Formula, Space group, Case, Functional, Remark, Isotropic ¹¹⁵In hyperfine coupling a [MHz], Axial ¹¹⁵In hyperfine coupling b (A∥ = a + 2b) [MHz]
bixbyite In2O3, Ia-3, "gallium–magnesium complex (Ga_In–Mg_In), charge 0, spin 1/2, on the In site with 6 O at a mean 2.18 Å and the In site with 6 O at a mean 2.19 Å, about C1 symmetry, nucleus: In with 6 O at 2.13 to 2.29 Å, 4.7 Å from the atom with the most spin", HSE06, "a lower, rearranged state exists; the isotropic part lacks core polarization", -62.9, 2.55